Computed values

| crystal | space group | case | theory | result |
|---|---|---|---|---|
| hexagonal MnFe₃ | P6₃/mmc | Ru at the Fe position, 1 in 18 | AM05 | density of states within about 0.4 eV of the Fermi energy 1.183 states/eV per atom; total spin moment m_s of the cell 0.000 Bohr magnetons; largest local spin magnetic moment μ_spin 0.001 Bohr magnetons |
| rhombohedral TiNiAl₅ | R3m | Ta at the Ti position, 1 in 4 | LDA | density of states within about 0.4 eV of the Fermi energy 0.518 states/eV per atom |
| ZrPtGe | P63mc | Al substituting for Ge, 1 in 12 | r2SCAN | density of states within about 0.4 eV of the Fermi energy 0.153 states/eV per atom |
| TiAl3-type Pd₃In | I4/mmm | Sb at the Pd position (site 2 of 2), 6.67% Sb | HSE06 | density of states within about 0.4 eV of the Fermi energy 0.291 states/eV per atom |
| Zr2Sn | Pnma | neutral Sn-on-Zr antisite (site 2 of 2), 24-atom cell | WC | density of states within about 0.4 eV of the Fermi energy 0.795 states/eV per atom |
| tetragonal Fe₂NiAs | I4/mmm | Sn at the As position, 1 in 9 | r2SCAN+rVV10 | density of states within about 0.4 eV of the Fermi energy 0.420 states/eV per atom; spin polarisation near the Fermi level -17.11 %; total spin moment m_s of the cell 52.64 Bohr magnetons; largest local spin magnetic moment μ_spin 2.891 Bohr magnetons |
| hR24-tungsten triboride | - | - | optB88-vdW | density of states within about 0.4 eV of the Fermi energy 0.098 states/eV per atom |
| tetragonal Ag₁₂Zn₃Ga | P4/mmm | neutral Ag monovacancy (site 5 of 5), 32-atom cell | r2SCAN-L | density of states within about 0.4 eV of the Fermi energy 0.284 states/eV per atom |
| orthorhombic Sc₂IrCrO₈ | Cmmm | - | PBEsol | density of states within about 0.4 eV of the Fermi energy 0.456 states/eV per atom; spin polarisation near the Fermi level 20.12 %; largest local spin magnetic moment μ_spin 1.369 Bohr magnetons |
| tetragonal BaAu₂Ga₂ | I4/mmm | Ag at the Au position, 1 in 10 | LDA | density of states within about 0.4 eV of the Fermi energy 0.526 states/eV per atom |
| cubic VPd₁₂ | Im-3 | Pt at the Pd position, 8.33% Pt | MS-B86bl | density of states within about 0.4 eV of the Fermi energy 1.192 states/eV per atom |
| orthorhombic SnSi₅ | Cmc2₁ | In at the Si position (site 2 of 5), 1 in 30 | rev-vdW-DF2 | density of states within about 0.4 eV of the Fermi energy 0.100 states/eV per atom |